* dried a-SiO₂ slab with a free OH coverage of 1.4 nm⁻² and strained Si exposed at the surface, Si atom (in F3Si; bonded to 3 F, and to O of the surface) of reacted SiF4 (split into F3Si (on O) and F (on Si)), surface coverage 0.69 nm⁻²: HSE06 ΔSCF on r2SCAN+rVV10 geometries (remark: not checked against measurements; one small patch, and a learned potential made the glass; the surface is metastable, as it has a lower form; other products may be lower) Si 2p3/2 core-level shift with respect to Si bound to 4 F atoms in gaseous SiF₄ -1.35 eV
* pristine Ru(0001), Si atom (bonded to H, and to 3 Ru of the surface) of intact adsorbed SiH2, surface coverage 0.99 nm⁻²: RPBE ΔSCF on r2SCAN+rVV10 geometries (remark: not checked against measurements; partly dissociated, with a bond stretched by over 18%; at best metastable, as a reacted form is lower) XPS chemical shift of Si 2p3/2 vs. Si bonded to 2 H in SiH₂(g) (adsorbate-free surface work function added) -4.18 eV
* amorphous Al₂O₃ bearing 7.2 OH groups per square nanometer, Si atom (bonded to O and 3 C) of intact adsorbed SiMe3(OH), surface coverage 0.90 nm⁻²: r2SCAN ΔSCF on r2SCAN+rVV10 geometries (remark: not checked against measurements; one small patch, and a learned potential made the glass; the surface is metastable, as it has a lower form) core-level Si 2p3/2 binding-energy shift (relative to Si bonded to O and 3 C in gaseous SiMe3(OH)) 0.62 eV, initial-state part of the Si 2p3/2 shift (relative to Si bonded to O and 3 C in gaseous SiMe3(OH)) 1.45 eV, final-state (screening) part of the Si 2p3/2 shift (relative to Si bonded to O and 3 C in gaseous SiMe3(OH)) -0.83 eV
* hydroxylated monoclinic HfO2(-111), with 2.3 terminal OH and 2.3 bridging OH per nm², Si atom (in Cl3Si; bonded to 3 Cl, and to 2 O of the surface) of reacted SiCl4 (split into Cl3Si (on Hf and O) and Cl (on Hf)), coverage 0.76 per nm²: PBEsol ΔSCF on r2SCAN+rVV10 geometries (remark: not checked against measurements; other products may be lower) Si 2p3/2 core-level shift with respect to Si bound to 4 Cl atoms in gaseous SiCl₄ -1.73 eV
* clean Si(100)-p(2×2) with buckled dimers, Si atom (in Cl3Si; bonded to 3 Cl, and to Si of the surface) of reacted SiCl4 (split into Cl3Si (on Si) and Cl (on Si)), surface coverage 0.85 nm⁻²: HSE06 ΔSCF on r2SCAN+rVV10 geometries (remark: not checked against measurements; other products may be lower) Si 2p3/2 core-level shift with respect to Si bound to 4 Cl atoms in gaseous SiCl₄ -2.83 eV
* bare Ir(111), Si atom (in Cl2Si; bonded to 2 Cl, and to 3 Ir of the surface) of reacted SiH2Cl2 (split into Cl2Si (on Ir) and 2 × H (on Ir)), coverage 0.98 per nm²: PBEsol ΔSCF on r2SCAN+rVV10 geometries (remark: not checked against measurements; other products may be lower) Si 2p3/2 core-level shift relative to Si bonded to 2 H and 2 Cl in gas-phase SiH₂Cl₂ after adding the work function of the adsorbate-free surface -2.40 eV